First-principles data

| compound | space group | method | result |
|---|---|---|---|
| Cd2GeSiP4 | I-4 | MPB, on r2SCAN with the gap of HSE06 | minimum waveguide pitch (two guides, λ = 1550 nm) 1139 nm |
| SrIrIn5 | P4/mmm | Meep, on r2SCAN | wire-grid extinction ratio (ER) at λ = 193 nm 12.3 dB; wire grid polarizer transmission (193 nm) 26 % |
| K4OsO6 | R-3c | hybrid DFT (HSE06) | calculated energy gap 2.78 eV |
| Y2Se2S | Immm | hybrid DFT (HSE06) | calculated energy gap 1.91 eV |
| V6MoMn | P4/mmm | DFT (r2SCAN) | Ep,mid/Ep,max of the three principal plasma energies 1; planar-surface αs 36 %; luminous transmittance in daylight (10 nm film) 15 %; −Re(ε)/Im(ε) at a wavelength of 633 nm 0.07; 633 nm reflectivity 62 %; variation of reflectance R with polarisation at 633 nm 0 points |
| Li5TaO5 | C2/m | r2SCANh, of the electrons alone, at long wavelengths | birefringence δ 0.065; refractive index 1.809 |
| HfTi2P | Cmcm | the bands' velocities (r2SCAN, with PBEsol's spin-orbit correction) | plasma frequency (r2SCAN, with any SOC correction) 2.76 eV |
| MgIn2SnN4 | I-42m | DFT (r2SCAN) | modulus of rigidity 59 GPa; elastic modulus (E) 156 GPa |
| Pr3CuN3 | P4/mmm | Meep, on r2SCAN+rVV10 | wire-grid extinction ratio (ER) at λ = 193 nm 33.7 dB; wire grid polarizer transmission (193 nm) 26 % |
| Zr4GaC2 | Cmcm | DFT (r2SCAN) | electrical resistivity of a square nanowire 8 nm wide at 300 K (r2SCAN, with any SOC correction) 33.2 uOhm cm; Drude relaxation time at 300 K (r2SCAN, with any spin-orbit correction) 11.2 fs; phonon contribution to the resistivity at 77 K from Ziman's formula with the r2SCAN functional and any spin-orbit coupling (SOC) correction 4.31 uOhm cm; plasma frequency (r2SCAN, with any SOC correction) 3.40 eV; temperature coefficient of the phonon-limited resistivity at 300 K (r2SCAN, with any spin-orbit correction) 0.410 % per K; ρ_max/ρ_min over directions (r2SCAN, SOC-corrected where applicable) 2.73 |
| Ba2YTaO6 | I4/m | MPB, on r2SCAN with the gap of HSE06 | short-wavelength limit of anomalous group-velocity dispersion in a waveguide 590 nm |
| ZrNi6Si6 | P6/mmm | DFT (r2SCAN) | magnetization M 0.00 μB per atom |